Calculated properties

We ran HSE06 on r2SCAN geometries on an O atom (neighbours Zn at 1.87 Å (which has 4 O), In at 2.08 Å (5 O), In at 2.16 Å (6 O), Zn at 2.32 Å (4 O); 2.36 Å from the defect) at an O vacancy holding two H (charge +1; as two H on metals; the missing O was bonded to 2 In, 1 Ga and 1 Zn; nearest metals Ga at 2.1 Å, In at 2.2 Å, Zn at 2.3 Å, In at 2.5 Å and Zn at 3.2 Å) in amorphous InGaZnO4 (remark: a learned potential made the glass; the structure isn't a minimum in HSE06; this form is never the stable one in HSE06) and found that its s contribution to the local spin moment in the PAW sphere is 0.007 electrons and its p spin population ρ_p inside the atom's PAW sphere is 0.179 electrons.